Compound & Space group & System & Method & Result \\
\hline
rocksalt scandium monosulfide & - & (100) slab, terminated by ScS over ScS & r²SCAN & outer atoms move out from slab middle (Sc) -0.20 Å; outer atoms move out from slab middle (S) 0.16 Å \\
bismuth copper tungsten oxide (BiCuW$_{2}$O$_{8}$) & P$\bar{1}$, no. 2 & (101) slab, terminated by O over O and O & r²SCAN & outer atoms move out from slab middle (O) -0.02 Å \\
CaRhBN & P4/nmm, no. 129 & (100) slab, terminated by CaRhBN over CaRhBN & r²SCAN & outer atoms move out from slab middle (Ca) -0.18 Å; outer atoms move out from slab middle (Rh) 0.06 Å; outer atoms move out from slab middle (B) -0.19 Å; outer atoms move out from slab middle (N) -0.18 Å \\
copper scandium oxide (Cu$_{2}$ScO$_{4}$) & C2/c, no. 15 & (111) slab, terminated by half a layer of Cu over 2 O & r²SCAN & outer atoms move out from slab middle (Cu) -0.49 Å \\
scandium hafnium silicide (Sc$_{3}$Hf$_{2}$Si$_{4}$) & P4$_{1}$2$_{1}$2, no. 92 & (100) slab, terminated by 2 Si over Sc & r²SCAN & outer atoms move out from slab middle (Si) -0.09 Å \\
ordered HgTe$_{0.25}$S$_{0.75}$ & Pmn2$_{1}$, no. 31 & (110) slab, terminated by Te over Hg & r²SCAN+rVV10 & outer atoms move out from slab middle (Te) 0.35 Å \\
intermetallic Mn$_{2}$Fe & C2/c, no. 15 & (001) slab, terminated by Mn$_{2}$Fe over Mn$_{2}$Fe & r²SCAN & outer atoms move out from slab middle (Mn) 0.06 Å; outer atoms move out from slab middle (Fe) -0.14 Å \\
rubidium hexafluorohafnate & P$\bar{3}$m1, no. 164 & (0001) slab, terminated by Rb over 3 F & r²SCAN & outer atoms move out from slab middle (Rb) -0.20 Å \\